## c-boron phosphide, chromium incorporated on the boron sublattice (Cr_B), neutral charge state, spin magnetic moment 3 μB
PBEsol (partly with r2SCAN force constants) + T-matrix results
remark: not checked against measurements; leaves out scattering by the defect's spin or reorientation; rough, as its electronic state depends on the k-points; sensitive to a small gap between the defect's levels
resonant phonon-scattering frequency: 2.0 THz

## freestanding HfO2 membrane with (010) faces and 6 cation layers, derived from the polar oIII polymorph (Pca2_1), polar c axis, 1 O adsorbed as peroxide per 26 Å² cell on each surface
r2SCAN+rVV10 results
remark: not checked against measurements
mean bond length of O bound to 2 cations (at the surface): 2.03 Å
mean Bader charge of O bound to 2 cations (at the surface): -1.25 e
mean bond length of O bound to 3 cations (at the surface): 2.09 Å
mean Bader charge of O bound to 3 cations (at the surface): -1.31 e
mean bond length of O bound to 4 cations (at the surface): 2.19 Å
mean Bader charge of O bound to 4 cations (at the surface): -1.33 e

## amorphous In-Ga-Zn oxide (In:Ga:Zn = 1:3:6), Ga atom (bonded to 4 O; 3.89 Å from the defect) at interstitial H (charge -1; as a hydroxyl; nearest metals Zn at 2.3 Å, Zn at 2.4 Å, Ga at 2.4 Å, Zn at 2.7 Å and Zn at 2.9 Å)
HSE06 on r2SCAN geometries results
remark: such values missed their lab check; a learned potential made the glass; metals trap two of the electrons, and in HSE06 such forms are almost never as stable as charge +1
quadrupole coupling C_Q of ⁷¹Ga: 24.5 MHz

## low quartz (silica), carbon incorporated on the oxygen sublattice (C_O), spin magnetic moments of 1 and 2 μB in charge states +1 and 0, respectively, metastable in charge state +1
DD-r2SCAN results
remark: one charge is never the lowest (negative U)
mass-weighted displacement ΔQ between the charge states (+1/0): 2.11 amu^½ Å
largest displacement of an atom between the charge states (+1/0): 0.21 Å

## a-Si3N4 with 4.3 NH2/nm² and 4.3 NH/nm², reaction Mo(CO)6 → Mo(CO)5* + CO at a full inhibitor layer of methanesulfonic acid (bound by MeSO3H + NH2* → CH3SO3* + NH3; 3.4 per nm²), less one molecule per cell,, in-plane cell area 1.16 nm², pressure of the gas 10 Pa
transition-state theory on optB88-vdW//r2SCAN+rVV10 results
remark: not checked against measurements; its edge-sharing tetrahedra may be unusually reactive; one patch of a glass that a learned potential made; the slab has a lower form; with estimated vibrations
Arrhenius activation energy of the reaction from the adsorbed state (250 °C): 1.49 eV
log10 of the rate constant of the reaction from the adsorbed state in s⁻¹ (250 °C): -2.3
log10 of the reverse rate constant in s⁻¹ (250 °C): 7.5
log10 of the reaction probability per collision (250 °C): -11.5

## H-terminated Si(110) (apart from the reaction site), band of the rock of SiH2 bonded to C and Si (mixed with the motion of the slab's own bonds; one mode per cell) at the reacting site before the step SiH2CH3* → SiH* + CH4(g) (at two bonded surface atoms (Si-SiH2CH3 and Si-H)), lateral cell size 1.3 nm²
r2SCAN+rVV10 results
remark: less sure, as it couples to atoms that were held
share of the named motion in the band: 63 %

## rutile SnO2 (P42/mnm), interstitial O, charge +1, spin 1/2, about C1 symmetry, nucleus: Sn with 7 O at 1.94 to 2.34 Å, 2.28 Å from the atom with the most spin
hybrid DFT (HSE06) results
remark: the isotropic part lacks core polarization
isotropic ¹¹⁹Sn hyperfine coupling a: -7.86 MHz
axial ¹¹⁹Sn hyperfine coupling b (A∥ = a + 2b): 0.40 MHz

## reaction Ru(EtCp)2(g) + Al(C2H5)3(g) → RuAl(s) + 2 cyclo[C(CHCH3)CHCHCHCH](g) + 3/2 C2H4(g) + 3/2 C2H6(g) + H2(g)
r2SCAN+rVV10//rev-vdW-DF2 results
remark: this method missed its lab check, putting depositions too far uphill
electronic reaction energy: 1.68 eV
reaction free energy with each gas at 1 bar (200 °C): -1.45 eV
reaction free energy with each gas at 1 bar (300 °C): -2.03 eV
reaction free energy with each gas at 1 bar (400 °C): -2.59 eV